First-principles data

Compound  Symmetry  Functional  Result
CsNaThI6  P-31c, no. 163  r2SCAN+rVV10  magnitude of e²qQ/h at the Na site 0.103 MHz; highest Na NQR frequency 0.051 MHz; zz component of the Th electric-field-gradient tensor in its principal axis system -6.19 ×10²¹ V/m²; η of the EFG at Th 0.00; magnitude of e²qQ/h at the Th site 465 MHz; highest Th NQR frequency 140 MHz
BaLaCl4  C2/c, no. 15  r2SCAN+rVV10  magnitude of e²qQ/h at the La site 38.9 MHz; highest La NQR frequency 8.29 MHz
MgCo2SbO6  R3, no. 146  r2SCAN+U  basal-plane hole effective mass 3.8 mₑ; hole eff. mass (c direction) 2.9 mₑ
Nb3WS8  R3m, no. 160  r2SCAN+rVV10  d ln μ/d ln V of the magnetic moment μ 0.71; bulk modulus under hydrostatic loading 39.2 GPa
Ti2PdAl8  P4/mmm  DFT-r2SCAN  σ_abs/V for a small spherical nanoparticle in water at λ = 400–700 nm 13 μm²/μm³; σ_abs/V for a small spherical nanoparticle in water at λ = 700–1350 nm 6.3 μm²/μm³
Sr2NiPd4As3  P-4m2, no. 115  DFT-r2SCAN  minimum Ni–Pd interatomic distance 2.49 Å; minimum Pd–As interatomic distance 2.49 Å; minimum Sr–Ni interatomic distance 3.30 Å
Nb12O29(SeO4)  C2, no. 5  r2SCAN shifted to the HSE06 gap  static index of refraction (electronic only) 2.17; ε_∞ 4.69; refractive index at 589 nm 2.24; static electronic birefringence 0.042; birefringence Δn at 589 nm 0.047; reciprocal dispersive power 21
La10Re2Br15  P-1, no. 2  r2SCAN+rVV10  lanthanum 5d occupation number per atom 1.9; lanthanum 5d band centre (filled states only, valence band top at zero) -3.14 eV; lanthanum 4f occupation number per atom 0.2; lanthanum 4f band centre (filled states only, valence band top at zero) -2.54 eV; rhenium 5d occupation number per atom 6.0; rhenium 5d band centre (filled states only, valence band top at zero) -1.83 eV
W3Rh5  Amm2, no. 38  DFT-r2SCAN  calculated bandgap 0.00 eV
Sr2AlZrS5  Cmc2_1, no. 36  DFT-r2SCAN  saturation magnetic polarisation J_s 0.023 T; spin polarisation at the Fermi level 63 %
Hf5FeZn4  P4/mmm, no. 123  DFT-r2SCAN  magnetic moment per atom 0.05 Bohr magnetons per atom
Pt2Te3Se  C2/m, no. 12  DFT-HSE06  calculated fundamental gap including spin–orbit effects 0.00 eV